Formula; Symmetry; System; Theory; Remark; Calculated electronic band gap [eV]; lab value
Al3 N1 P2; P3m1; on the lattice of Ga3NP2; PBE+D3; doubtful: the gap is so narrow that the bands may be crossed or inverted; 0.10; -
ZrTiSi2; Pmmm; at 4 GPa; r²SCAN+rVV10; -; 0.00; -
BeO; Fm-3m; -; GW (G0W0@PBE); -; 10.70; BeO (P63mc): band gap 10.6 eV
HfZrO4; I41/a; +2.4% uniaxial strain along [001]; DFT-PBEsol; -; 4.31; -
La1 O3 Y1; P3m1; -; GW (G0W0@PBE); -; 5.91; -
I3 K1 Sr1; Pm-3m; at 1.5 GPa; DFT-PBE; -; 3.22; -
Sb4 Sc3 Y1; R-3m; -; DFT-r2SCAN; -; 0.00; -
HfZrSi2O8; I-4m2; -; PBE0@PBE; -; 7.57; -
CdZnS2; R3m; +1.12% shear strain between [11-20] and [1-100]; HSE06@PBE; -; 2.19; -
rutile SnO2; P42/mnm; +2.4% biaxial strain in the (001) plane; HSE06@PBE; -; 2.49; unstrained SnO2 (tetragonal, P42/mnm): band gap 3.6 eV
InGaAlP3; P63mc; -; LAK; -; 1.79; -
As1 B1 Ga1 N1; P-6m2; at 1 GPa; HSE06+D3(BJ); -; 0.25; -
Pt5S7Se3; P3m1; -; WC; doubtful: the gap is so narrow that the bands may be crossed or inverted; 0.02; -
Hf1 O8 Zr3; P1; -; PBE0@PBE; -; 6.35; -
Ba1 O2 S1 Ti1; Pm; -1.6% uniaxial strain along [010]; GW (G0W0@PBEsol); -; 3.42; -
Li1 Na3 S4; P3m1; -; r²SCAN0; -; 3.31; -